Calculated properties

With r²SCAN+rVV10, we obtain for BiCsTe2 in No. 164 a magnetic moment per atom of 0.00 μB/atom.

With r²SCAN, we obtain for VMoRe2 in Fm-3m a magnetic moment per atom of 0.07 μB/atom.

With HSE, we obtain for K2CuBi in Cmcm a computed E_gap of 1.29 eV.

Calculations on UBr2Cl in P21/m with r²SCAN+rVV10 (remark: the magnetic order is undecided) yield a maximum magnetic moment on an individual atom of 2.76 μ_B, a net magnetization of 0.31 T and a magnetic energy difference ΔE = E_other − E_FM (lowest-energy other order) of 0.0 meV per magnetic atom.

Calculations on Mn5Sb2O12 in No. 142 with r²SCAN yield a ρ of 5.47 g/cc, a ΔE vs. competing phases of 145 meV/atom and a cohesion energy of 4.66 eV/atom.

With r²SCAN+rVV10, we obtain for BaRuSi in P4/nmm a magnetic moment per atom of 0.05 μB/atom.

Calculations on Li4NF in No. 15 with r²SCAN yield a ρ of 1.78 g/cc, a ΔE vs. competing phases of 28 meV/atom and a cohesion energy of 3.32 eV/atom.

Calculations on Sn3BaS4 in No. 160 with HSE yield a computed E_gap of 0.62 eV.

Calculations on BeCaPN3 in No. 9 with r²SCAN yield a ΔE_f of -1.21 eV/atom.

Calculations on Ti2Fe2GeSi in Pmc21 with r²SCAN yield a maximum magnetic moment on an individual atom of 2.36 μ_B, a net magnetization of 0.57 T, a magnitude of the spin polarisation P at the Fermi energy of 44 % and a magnetic energy difference ΔE = E_other − E_FM (lowest-energy other order) of 30 meV per magnetic atom.

With r²SCAN+rVV10, we obtain for AgTmTe2 in No. 10 a ρ of 7.27 g/cc and a ΔE vs. competing phases of 31 meV/atom. Experiment gives AgTmTe2 (trigonal, CuScS2 type, P3m1) a density of 7.93 g/cm³ (X-ray).

With r²SCAN, we obtain for ZnLa2O4 in No. 64 a magnetic moment per atom of 0.00 μB/atom.